| crystal | symmetry | system | functional | remark | substitutional energy [eV] |
|---|---|---|---|---|---|
| ordered Ga₀.₅Al₁.₅O₃ | R3, rhombohedral | Pb_Al (site 2 of 3), 1 of 12 replaced | DFT (LDA) | doubtful: it includes the strain energy of another functional's geometry | 8.77 |
| WMoSe4 | P-6m2 | Sb substituting for W, 1 in 4 | PET-OMat-S+D3(BJ) (machine-learned potential) | - | 4.20 |
| ordered Ge₀.₇₅Sn₀.₂₅ | P3m1, trigonal | As_Ge (next to 1 Ge and 3 Sn), 1 of 27 replaced | PET-OMAD-S (machine-learned potential) | - | -0.08 |
| ScB₃O₆ | C2, monoclinic | Mg_Sc, 1 of 4 replaced | SevenNet-0 (machine-learned potential) | - | 3.31 |
| ScAl2P3 | P-6m2 | C substituting for P (next to 6 Al), 1 in 12 | MS2 | doubtful: it includes the strain energy of another functional's geometry | 2.98 |
| ordered Cd₀.₂₅Zn₀.₇₅O | Pm, monoclinic | Cu_Zn (site 1 of 3), 1 of 12 replaced | PET-OMat-S (machine-learned potential) | - | 2.50 |
| Ge3Si | R3m | P substituting for Si, 1 in 7 | vdW-DF-cx | doubtful: it includes the strain energy of another functional's geometry | 0.50 |
| AlGa3Sb4 | P-43m | In substituting for Al, 1 in 4 | PET-OMAD-S (machine-learned potential) | - | 0.15 |